Calculated properties

| Crystal | Symmetry | System | experiment | Method | Remark | Surface energy per unit area [J m⁻²] |
|---|---|---|---|---|---|---|
| (001) rock-salt VC surface | Fm3̄m | 16.5 Å film | VC (Fm-3m): mean surface energy 1.35 J/m² | SevenNet-0 (machine-learned potential) | - | 1.5 |
| (110) CSi₂ surface | Imma | 3.8 Å film | - | DFT (PBEsol) | - | 1.4 |
| cubic BAs | F-43m | (110) surface, 10.1 Å film | - | PET-MAD-S 1.6 (machine-learned potential) | - | 1.6 |
| (101̄0) CoNiS₂ surface | P3̄m1 | 5.8 Å film | - | DFT (LDA) | doubtful: it includes the strain energy of another functional's geometry | 0.7 |
| (001) SnCdO₃ surface | C2/m | 21.1 Å film | - | DFT (PBE) | doubtful: it includes the strain energy of another functional's geometry | 0.8 |
| (001) Cr₂WSi₆ surface | C222 | 6.4 Å film | - | DFT (PBE) | doubtful: it includes the strain energy of another functional's geometry | 1.9 |
| (100) AuCeSb₂ surface | P4/nmm | 4.4 Å film | - | PET-OMat-S (machine-learned potential) | - | 0.6 |
| (100) PtIrSi₂ surface | Pmn2₁ | 5.3 Å film | - | DFT (r2SCAN) | - | 2.0 |
| (112̄0) NbTaN₂ surface | P6̄m2 | 5.9 Å film | - | DFT (LDA) | doubtful: it includes the strain energy of another functional's geometry | 3.6 |
| (101̄0) wurtzite AlP surface | - | 6.7 Å film | - | DFT (PBEsol) | - | 0.9 |
| orthorhombic tridymite (SiO₂) | C222₁ | (110) slab, 4.4 Å film | SiO2 (amorphous): mean surface energy 0.27 J/m² (surface enthalpy) | non-SCC DFTB (tight binding) | - | 0.7 |
| (112̄0) L11 CuNi surface | - | 4.9 Å film | - | DFT (PBEsol) | - | 2.4 |
| RhPt | R-3m | (10-10) surface, 4.7 Å film | - | SevenNet-l3i5 (machine-learned potential) | - | 1.5 |
| (010) ZnMg₃O₄ surface | C2/m | 7.5 Å film | - | PET-OMat-S (machine-learned potential) | - | 1.9 |
| (100) Al₈Co₃ surface | C2/m | 8.0 Å film | - | PET-OMat-S (machine-learned potential) | - | 0.9 |
| (110) NiCoB surface | Fmmm | 3.6 Å film | - | SevenNet-l3i5 (machine-learned potential) | - | 2.4 |